* RuCuAl3 in I4mm, neutral O interstitial, 25-atom cell, from the pure elements: r2SCAN (remark: doubtful) E$_{f}$ -2.42 eV
* SnRhHf in No. 190, neutral O$_{\mathrm{i}}$, relative to the pure elements, supercell of 36 atoms: PBEsol E$_{f}$ -3.05 eV
* Cu$_{2}$PdSc$_{8}$ in No. 12, neutral Va$_{\mathrm{Cu}}$, relative to the pure elements, supercell of 33 atoms: r2SCAN+D3(BJ)-ATM E$_{f}$ 1.40 eV
* TiHfS$_{2}$Se$_{2}$ in No. 12, neutral Hf$_{\mathrm{Ti}}$, relative to the pure elements, supercell of 36 atoms: HSE06+D3(BJ) (remark: doubtful: it includes the strain energy of another functional's geometry) E$_{f}$ -0.91 eV
* ThCs$_{2}$Br$_{5}$I in No. 107, neutral I$_{\mathrm{Br}}$ (5-fold site), relative to the pure elements, supercell of 36 atoms: PET-OMat-S (machine-learned potential) E$_{f}$ 0.63 eV
* Tl$_{2}$CaO$_{4}$ in No. 63, neutral Va$_{\mathrm{Ca}}$, relative to the pure elements, supercell of 42 atoms: HSE06 (remark: doubtful: it includes the strain energy of another functional's geometry) E$_{f}$ 10.18 eV
* FeMgCs$_{2}$C$_{6}$N$_{6}$ in No. 225, neutral Xe$_{\mathrm{i}}$, relative to the pure elements, supercell of 32 atoms: r2SCAN (remark: doubtful: it includes the strain energy of another functional's geometry) E$_{f}$ 3.37 eV
* Mo$_{4}$ZrY in No. 216, neutral Va$_{\mathrm{Mo}}$, relative to the pure elements, supercell of 24 atoms: r2SCAN E$_{f}$ 3.19 eV
* Al$_{4}$Au$_{3}$MgSr$_{2}$ in No. 115, neutral Va$_{\mathrm{Al}}$ (site 2 of 3), relative to the pure elements, supercell of 30 atoms: PET-OMAD-S (machine-learned potential) E$_{f}$ 1.70 eV
* Pt$_{2}$Hf$_{2}$S$_{3}$Se$_{5}$ in No. 156, neutral O$_{\mathrm{i}}$, relative to the pure elements, supercell of 48 atoms: HSE06+D3(BJ) (remark: doubtful: it includes the strain energy of another functional's geometry) E$_{f}$ -1.13 eV
* K2BaCuN6O12 in Fmmm, neutral Ba-on-K antisite, 44-atom cell, from the pure elements: N12 (remark: doubtful: it includes the strain energy of another functional's geometry) E$_{f}$ -2.31 eV
* Fe$_{2}$CdO$_{4}$ in No. 141, neutral F$_{\mathrm{i}}$, relative to the pure elements, supercell of 28 atoms: HSE06 E$_{f}$ 0.38 eV
* AlSc$_{6}$N$_{7}$ in No. 148, neutral Va$_{\mathrm{N}}$ (next to 1 Al and 5 Sc), relative to the pure elements, supercell of 28 atoms: HSE06 (remark: doubtful: it includes the strain energy of another functional's geometry) E$_{f}$ 3.72 eV
* Pb$_{2}$BaI$_{6}$ in No. 166, neutral Va$_{\mathrm{I}}$ (site 3 of 3), relative to the pure elements, supercell of 36 atoms: rVV10 E$_{f}$ 3.61 eV
* TlLa$_{3}$C in No. 221, neutral La$_{\mathrm{i}}$, relative to the pure elements, supercell of 35 atoms: HSE06 (remark: doubtful: it includes the strain energy of another functional's geometry) E$_{f}$ 2.06 eV
* Ta$_{2}$Hf$_{5}$C$_{7}$ in No. 2, neutral Va$_{\mathrm{C}}$ (next to 5 Hf and 1 Ta), relative to the pure elements, supercell of 28 atoms: HSE06 (remark: doubtful: it includes the strain energy of another functional's geometry) E$_{f}$ 1.38 eV